Computed values

Within r2SCAN+rVV10, an isolated slab of 6 cation layers cleaved from bulk α-Al2O3 (corundum, R-3c) along the (11-20) plane (hkl for a 4.8 × 4.8 × 13.0 Å cell, 1 O_ads (peroxo) per 36 Å² cell per side) (remark: not checked against measurements) is found to have a tensile surface stress along the 5.12 Å in-plane lattice vector (compression negative) of 0.37 N/m, a surface stress in the in-plane direction orthogonal to the 5.12 Å edge of the surface cell (positive values tensile) of 5.18 N/m and an unsigned shear surface stress along the cell's 5.12 Å side of 0.21 N/m.